First-principles data

Formula  Space group  Case  Theory  Remark  Result
cubic tantalum monocarbide (TaC)  No. 225  magnesium on the tantalum site (Mg_Ta), element-rich limits at μi = μi(pure element) or where a vacancy formation energy reaches zero, other compounds neglected  PBEsol on r2SCAN geometries  not checked against measurements  heat of solution of bulk magnesium at the Ta-rich limit 0.66 eV; heat of solution of bulk magnesium at the C-rich limit 0.23 eV
reaction H2* + Cl* → HCl* + H* on Si-terminated CoSi2(111) precovered with 9.9 Cl per nm²  -  lateral cell area: 1.12 nm²  rev-vdW-DF2  the layer has a lower arrangement that the search missed; the barrier may be too high, as the path starts above the reactants' lowest state; may include a further rebuilding of the surface  H···H distance in the TS, breaking bond 0.80 angstrom; TS H···Cl distance (bond formation) 2.04 angstrom; rigid-slab imaginary frequency at the first-order saddle point, given as a positive number 51 cm⁻¹; net Bader charge of the adsorbate at the transition state -0.51 e; zero-point energy contribution to the forward activation barrier 0.08 eV
the reaction Ni(iPr-amd)2* + H* → Ni(iPr-amd)* + HiPr-amd* on Al-terminated Ni2Al3(10-11)  -  HiPr-amd: N,N'-diisopropylacetamidine, iPr-amd: N,N'-diisopropylacetamidinate  harmonic transition-state theory on RPBE//rev-vdW-DF2  the barrier may be far too high, as the path may not begin at the reactant's lowest pose  base-10 logarithm of the per-site forward rate constant in s⁻¹ at 200 °C and unit coverages -3.2; base-10 logarithm of the per-site forward rate constant in s⁻¹ at 300 °C and unit coverages -0.2; base-10 logarithm of the per-site forward rate constant in s⁻¹ at 400 °C and unit coverages 1.8; log10 of the reverse rate coefficient in s⁻¹ per surface site at 300 °C, for unit coverages of the reacting species -7.7
orthorhombic titanium monosilicide (TiSi)  No. 62  nickel on the titanium site (Ni_Ti)  optB86b-vdW on r2SCAN geometries  not checked against measurements  solution energy of Ni relative to bulk Ni and bulk Ti 2.26 eV
YAG (yttrium aluminum garnet)  No. 230  interstitial gold (Auᵢ)  HSE  a lower state may be missing; this method missed its lab check  highest stable defect charge state 3 e; lowest stable charge state -1 e
OH-terminated α-cristobalite SiO₂(101) with 4.9 single Si-OH groups per nm²  -  band of the bend of CH bonded to two C and Ir (the highest in wavenumber of 5 such; 3 modes per cell) at the reacting site after the step O-H* + Ir(MeCp)(chd) → O-Ir(chd)* + MeCpH (chd = 1,3-cyclohexadiene), A_cell = 1.6 nm²  r2SCAN+rVV10  not checked against measurements; the product may have lower forms  IR intensity per cell with the field normal to the surface 3.6 km/mol
gaseous ZrCl2(dmae)  -  name: dichloro(2-dimethylaminoethoxo)zirconium  ωB97M-V//ωB97X-D3(BJ)  not checked against measurements  adiabatic IE 5.70 eV
oxidation of Si(SiH₃)₂F-H at its Si-H bond by H₂O₂ with F⁻ ions in aqueous solution (cluster model of Si)  -  3 additional explicit water molecules, 1 M preassociated etchant, stepwise oxidation  LC-ωPBE-D3(BJ)/SMD//B3LYP-D4  this method missed its lab check; no saddle was found, so a constrained structure stands in for it  Gibbs energy of activation for TS1 measured from the separated reactants (Si-O formation and H transfer, 25 °C) 30.1 kJ/mol